{"formula": "NiPt(112̄0)", "sg": "P6̄m2", "case": "5.4 Å slab", "xc": "vdW-DF-cx", "theoretical bandgap [eV]": 0.00, "lab value": "bulk Pt0.5Ni0.5 (alloy, disordered fcc, Fm-3m): band gap 0 eV (a metal, no gap)"}
{"formula": "AlB3N3P", "sg": "Cm", "xc": "HSE06@PBE", "theoretical Eg (direct) [eV]": 1.869}
{"formula": "ordered Cd₀.₅Mg₀.₅S(112̄0)", "sg": "P3m1", "case": "8.2 Å slab", "xc": "PBEsol", "VBM depth below vacuum [eV]": 6.37}
{"formula": "HfZr₃TiN₅", "sg": "Imm2", "xc": "PBEsol", "heat of formation [eV per atom]": -1.94}
{"formula": "Ti₃CN₂", "sg": "P3̄m1", "xc": "PBEsol", "remark": "without LO-TO splitting", "highest Γ-point phonon frequency [cm-1]": 663}
{"formula": "RuCoNi₂Si₈", "sg": "Cmmm", "case": "copper-for-nickel substitution, 1/4 substitution", "xc": "r²SCAN", "density of states N(E) averaged over approximately EF ± 0.4 eV [states/eV per atom]": 0.226}
{"formula": "In2AlP2As", "sg": "P3m1", "case": "Ge substituting for As, 1 in 4", "xc": "PBE", "remark": "doubtful: the moment doesn't fit the electron count, so bands are partly filled on this k-mesh", "total spin moment ms of the cell [Bohr magnetons]": 0.556, "highest spin moment of any atom [Bohr magnetons]": 0.098}
{"formula": "costibite CoSbS", "sg": "Pmn21", "case": "(100) surface, 7.2 Å film", "xc": "PBEsol", "density of states N(E) averaged over approximately EF ± 0.2 eV [states/eV per atom]": 0.764}
{"formula": "Si₆C₅Sn", "sg": "Pmm2", "xc": "GFN1-xTB (tight binding)", "density of states N(E) averaged over approximately EF ± 0.4 eV [states/eV per atom]": 0.135}
{"formula": "Co₃S₄ (tricobalt tetrasulfide)", "sg": "I4₁/amd", "case": "iron-for-cobalt substitution (6-fold site), 1/12 substitution", "xc": "PET-OMat-S (machine-learned potential)", "remark": "doubtful: the cells may differ in a second way, such as a distortion that only some of them made, so their differences needn't come from the stated change", "substitution energy [eV]": 0.12}
{"formula": "VN (vanadium nitride)", "sg": "P6₃/mmc", "xc": "LDA", "density of states N(E) averaged over approximately EF ± 0.2 eV [states/eV per atom]": 0.504, "mean Fermi velocity ⟨vF⟩ [10⁵ m/s]": 2.692}
{"formula": "LuGaO₃(0 0 1)", "sg": "C2/m", "case": "17.9 Å slab", "xc": "PBEsol", "average nearest-neighbor distance [angstrom]": 1.902, "distance between the top and bottom atomic planes of the slab [angstrom]": 16.66, "minimum atomic pair distance r_min [angstrom]": 1.790}
{"formula": "ScCu₂InO₄", "sg": "P3̄m1", "case": "nitrogen-for-oxygen substitution (site 1 of 2), 1/16 substitution", "xc": "HSEsol", "theoretical largest gap near EF [eV]": 1.453, "theoretical gap between the highest occupied and lowest unoccupied levels [eV]": 0.252, "total spin moment ms of the cell [Bohr magnetons]": 1, "highest spin moment of any atom [Bohr magnetons]": 0.348}
{"formula": "SnSi₂Ge₃", "sg": "I4̄m2", "case": "neutral silicon monovacancy, relative to the pure elements, supercell of 30 atoms", "xc": "r²SCAN", "remark": "doubtful: it includes the strain energy of another functional's geometry", "defect formation energy [eV]": 2.83}
{"formula": "Cu", "case": "(110) film, about 10 Å thick", "xc": "PBE", "work function φ [eV]": 4.46}
{"formula": "Ga₅Sb₄Bi", "sg": "R3m", "xc": "SevenNet-l3i5 (machine-learned potential)", "average volume per atom [Å^3/atom]": 30.3}
{"formula": "NbW₂MoSi₈(0 1 0)", "sg": "Cmmm", "case": "4.0 Å slab", "xc": "PBEsol", "theoretical bandgap [eV]": 0.00}
{"formula": "wurtzite indium nitride(112̄0)", "sg": "P6₃mc", "case": "3.5 Å slab", "xc": "RPBE", "E_vac − E_CBM [eV]": 4.16, "lab value": "InN (P63mc): electron affinity 5.8 eV (approximate value)"}
{"formula": "MgSn₅O₆", "sg": "Pm", "xc": "revTPSS", "CBM effective mass [m_e]": 0.38}
{"formula": "HfTiCo₂Sb₂(112̄0)", "sg": "R3m", "case": "8.4 Å slab", "xc": "HSE06", "E_vac − E_CBM [eV]": 3.74}
{"formula": "wurtzite copper(I) chloride(112̄0)", "sg": "P6₃mc", "case": "9.3 Å slab", "xc": "RPBE", "E_vac − E_CBM [eV]": 3.53}
{"formula": "FeCoP2S6", "sg": "C2", "case": "sheet, 1 layer", "xc": "rev-vdW-DF2", "E_vac − E_CBM [eV]": 5.19}
{"formula": "ordered In₀.₅Al₀.₅N", "sg": "P3m1", "xc": "HSE06", "theoretical largest gap near EF [eV]": 2.096, "theoretical gap between the highest occupied and lowest unoccupied levels [eV]": 2.096, "lab value": "In0.5Al0.5N (alloy, wurtzite, P63mc): optical gap 2.56 eV (film, sputtered on sapphire, degenerate n-type 10^20-10^21 cm-3, Burstein-Moss shifted)"}
{"formula": "RuS₂ (ruthenium disulfide)", "sg": "Pnnm", "case": "(0 0 1) facet, 3.6 Å slab", "xc": "r²SCAN", "work function φ [eV]": 5.48}